We ran r2SCAN on InAs (F-43m) with Se on 6.25% of the As sites (1.1×10²¹ cm⁻³) (periodic array of neutral dopants, at the undoped r2SCAN+rVV10 lattice, no spin-orbit coupling) (remark: not checked against measurements) and found that its penetration of the Fermi level into the rigid conduction band of the undoped host filled with as many electrons is 1.450 eV and its density of states at EF with the host bands unperturbed and EF shifted to give the same electron concentration is 5.3e+21 per eV per cm³.
We ran r2SCAN on ZnO (hexagonal, P63mc) with 6.25% I occupancy on the O site (2.6×10²¹ cm⁻³) (without spin-orbit coupling, periodic arrangement of neutral dopant atoms, undoped bulk r2SCAN cell dimensions) (remark: not checked against measurements) and found that its penetration of the Fermi level into the rigid conduction band of the undoped host filled with as many electrons is 1.769 eV and its density of states at EF with the host bands unperturbed and EF shifted to give the same electron concentration is 3.3e+21 per eV per cm³.
We ran TASK on r2SCAN geometries on GaN:O (P6_3mc, N_O = 9.2×10²⁰ cm⁻³, substitutional on 2.08% of the N sublattice) (without spin-orbit coupling, periodic arrangement of neutral dopant atoms, undoped bulk r2SCAN cell dimensions) (remark: not checked against measurements) and found that its penetration of the Fermi level into the rigid conduction band of the undoped host filled with as many electrons is 1.155 eV and its density of states at EF with the host bands unperturbed and EF shifted to give the same electron concentration is 1.6e+21 per eV per cm³.
When InAs (F-43m) with Sn on 6.25% of the In sites (1.1×10²¹ cm⁻³) (periodic array of neutral dopants, at the undoped r2SCAN+rVV10 lattice, no spin-orbit coupling) is calculated with r2SCAN (remark: not checked against measurements; the sampled k-points may miss some valleys), the Fermi energy measured from the bottom of the conduction band is 1.377 eV.
When InAs (F-43m) at a substitutional Se doping level of 6.6×10²⁰ cm⁻³ (As-site dopant fraction x = 3.7%) (neutral dopants in a periodic supercell, lattice constants fixed at the undoped r2SCAN+rVV10 values, without SOC) is calculated with TASK on r2SCAN geometries (remark: not checked against measurements), the penetration of the Fermi level into the rigid conduction band of the undoped host filled with as many electrons is 1.285 eV and the density of states at EF with the host bands unperturbed and EF shifted to give the same electron concentration is 3.5e+21 per eV per cm³.
We ran TASK on r2SCAN geometries on GaAs (F-43m) at a substitutional S doping level of 6.9×10²⁰ cm⁻³ (As-site dopant fraction x = 3.12%) (without spin-orbit coupling, periodic arrangement of neutral dopant atoms, undoped bulk r2SCAN cell dimensions) (remark: not checked against measurements; the sampled k-points may miss some valleys) and found that its EF relative to the CB edge (undoped host, equal number of excess electrons, jellium countercharge) is 0.654 eV.
When Ge (Fd-3m) doped with 0.463 at.% substitutional As (2.0×10²⁰ cm⁻³) (periodic charge-neutral doping, pristine r2SCAN lattice constants, SOC not included, using the L-valley conduction band edge) is calculated with LAK on r2SCAN geometries (remark: not checked against measurements; the sampled k-points may miss some valleys), the Fermi energy measured from the bottom of the conduction band is 0.178 eV.
We ran r2SCAN on InGaZnO4 (R3m) with Hf on 11.1% of the Ga sites (1.4×10²¹ cm⁻³) (crystal with Ga and Zn in separate layers, periodic array of neutral dopants, at the undoped r2SCAN lattice, no spin-orbit coupling) (remark: not checked against measurements) and found that its penetration of the Fermi level into the rigid conduction band of the undoped host filled with as many electrons is 1.338 eV and its density of states at EF with the host bands unperturbed and EF shifted to give the same electron concentration is 2.1e+21 per eV per cm³.
When 3C-SiC (F-43m) with P on 3.12% of the Si sites (1.5×10²¹ cm⁻³) (periodic array of neutral dopants, at the undoped r2SCAN lattice, no spin-orbit coupling) is calculated with LAK on r2SCAN geometries (remark: not checked against measurements), the penetration of the Fermi level into the rigid conduction band of the undoped host filled with as many electrons is 0.627 eV and the density of states at EF with the host bands unperturbed and EF shifted to give the same electron concentration is 4e+21 per eV per cm³.
We ran r2SCAN on SiGe (F-43m) at a substitutional Sb doping level of 3.7×10²⁰ cm⁻³ (Ge-site dopant fraction x = 1.56%) (atomically ordered alloy, neutral dopants on a regular lattice, r2SCAN cell of the dopant-free crystal, SOC off) (remark: not checked against measurements) and found that its penetration of the Fermi level into the rigid conduction band of the undoped host filled with as many electrons is 0.150 eV and its density of states at EF with the host bands unperturbed and EF shifted to give the same electron concentration is 3.7e+21 per eV per cm³.
We ran r2SCAN on 3C-SiC:Sb (F-43m, [Sb] = 1.5×10²¹ cm⁻³, 3.12% of C sites) (without spin-orbit coupling, periodic arrangement of neutral dopant atoms, undoped bulk r2SCAN cell dimensions) (remark: not checked against measurements) and found that its EF relative to the CB edge (undoped host, equal number of excess electrons, jellium countercharge) is 0.644 eV.
When ZnO (hexagonal, P63mc) with 2.78% Al occupancy on the Zn site (1.2×10²¹ cm⁻³) (without spin-orbit coupling, periodic arrangement of neutral dopant atoms, undoped bulk r2SCAN cell dimensions) is calculated with LAK on r2SCAN geometries (remark: not checked against measurements), the EF relative to the CB edge (undoped host, equal number of excess electrons, jellium countercharge) is 1.185 eV.